First-principles data

thermessaite (K₂Al(SO₄)F₃)
functional: DFT (r2SCAN)
electrons per atom (filled shells, K 3p): 6.0
band centre from the valence band top (filled shells, K 3p): -10.46 eV
electrons per atom (filled shells, Al 3p): 0.6
band centre from the valence band top (filled shells, Al 3p): -5.15 eV
electrons per atom (filled shells, S 3p): 1.2
band centre from the valence band top (filled shells, S 3p): -5.78 eV

tetragonal zirconium tantalum antimonide (Zr₅TaSb₂) (No. 140)
functional: DFT (r2SCAN)
interband ε2 (0.5 eV): 50
interband ε2 (0.75 eV): 45
interband ε2 (1 eV): 42
interband ε2 (1.25 eV): 32
interband ε2 (1.5 eV): 28
interband ε2 (2 eV): 21

CsUTe6 (Pnma)
functional: r²SCAN+rVV10
band centre from the valence band top (filled shells, Te 5s): -10.98 eV
electrons per atom (filled shells, Te 5p): 4.2
band centre from the valence band top (filled shells, Te 5p): -2.56 eV

tetragonal intermetallic Y₈InSn₅ (No. 82)
functional: DFT (r2SCAN)
mean Bader basin volume (Y): 18.4 Å³
mean Bader basin volume (In): 41.9 Å³
mean Bader basin volume (Sn): 42.8 Å³

Ti2VAl (Fm-3m)
functional: DFT (r2SCAN)
magnetisation: 0.32 T
spin polarisation at Fermi level: -30 %

CaCu5-type GdCo₅
functional: DFT (r2SCAN)
site moments (Gd): -7.30 μB

orthorhombic Ti₂N₂BrCl (No. 25)
functional: r²SCAN+rVV10 shifted to the HSE06 gap
refractive index at 589 nm (along a): 2.76
refractive index at 589 nm (along b): 3.19
refractive index at 589 nm (along c): 2.46

cubic magnesium platinum silicide (Mg₄Pt₇Si₆) (No. 229)
functional: DFT (r2SCAN)
electrons per atom (filled shells, Pt 5d): 9.0
band centre from the Fermi level (filled shells, Pt 5d): -4.96 eV
electrons per atom (filled shells, Si 3p): 3.1
band centre from the Fermi level (filled shells, Si 3p): -4.86 eV

monoclinic sodium rhodium fluoride (NaRhF₅) (No. 15)
functional: DFT (r2SCAN)
Curie Weiss temperature: -7.5 K

monoclinic La₄Bi₂SbN₂ (No. 12)
functional: r²SCAN+rVV10
mean interband ε2 from 800 to 2500 nm: 6.4

tetragonal KNaCmTaO₅ (No. 129)
functional: DFT (r2SCAN)
formation energy: -2.9 eV per atom

Ce3Pu2TaN6 (C2/m)
functional: DFT (r2SCAN)
states at Fermi level with spin-orbit coupling: 0.72 per eV per atom

cubic intermetallic Ho₆Cu₁₆Al₇ (No. 225)
functional: DFT (r2SCAN)
colour CIELAB (L*): 80
colour CIELAB (a*): 3
colour CIELAB (b*): 6
colour CIELAB (C*): 7

monoclinic sodium cadmium bromide (Na₂Cd₃Br₈) (No. 12)
functional: r²SCAN+rVV10
distance to the next valence band: 0.00 eV

ThPtGa (P-62m)
functional: DFT (r2SCAN)
volume: 21 Å³ per atom

trigonal lanthanum chromium plutonium oxide (LaCrPuO₆) (No. 163)
functional: DFT (r2SCAN)
sizes of spin moments (with spin-orbit coupling, Cr): 2.21 μB
sizes of spin moments (with spin-orbit coupling, Pu): 2.18 μB
net spin moment (with spin-orbit coupling): 4.84 μB per formula unit

orthorhombic Y₂ScRhAl₃Ge₂ (No. 38)
functional: DFT (r2SCAN)
field gradient Vzz (Rh): 2.26 ×10²¹ V/m²
field gradient's asymmetry (Rh): 0.77
field gradient Vzz (Ge): -8.04 ×10²¹ V/m²
field gradient's asymmetry (Ge): 0.34
quadrupole coupling size (Ge): 38.1 MHz
highest NQR line (Ge): 6.29 MHz

trigonal InGaTeSe (No. 156)
functional: r²SCAN+rVV10
bulk modulus: 26 GPa

cubic intermetallic MnCoCuGa (No. 216)
functional: DFT (r2SCAN)
magnetisation: 1.24 T
spin polarisation at Fermi level: -19 %

orthorhombic BaCuCmTe₃ (No. 63)
functional: r²SCAN+rVV10
electrons per atom (filled shells, Ba 5p): 6.0
band centre from the valence band top (filled shells, Ba 5p): -13.63 eV
electrons per atom (filled shells, Cu 3d): 9.8
band centre from the valence band top (filled shells, Cu 3d): -2.11 eV
electrons per atom (filled shells, Cm 6d): 2.1
electrons per atom (filled shells, Cm 5f): 7.2

tetragonal intermetallic La₂Zn₃Al₅ (No. 115)
functional: DFT (r2SCAN)
field gradient Vzz (La): 5.09 ×10²¹ V/m²
field gradient's asymmetry (La): 0.22
quadrupole coupling size (La): 25.4 MHz
highest NQR line (La): 5.41 MHz

orthorhombic intermetallic Ti₃Zn (No. 59)
functional: DFT (r2SCAN)
resistivity times mean free path along worst axis: 30.3 ×10⁻¹⁶ Ω m²

tetragonal intermetallic Ti₂IrPt (No. 123)
functional: DFT (r2SCAN)
mean Bader charge (Ti): 1.47 e
mean Bader charge (Ir): -1.59 e
mean Bader charge (Pt): -1.35 e

SrIr (R-3m)
functional: r²SCAN+rVV10
resistivity times mean free path along worst axis: 238 ×10⁻¹⁶ Ω m²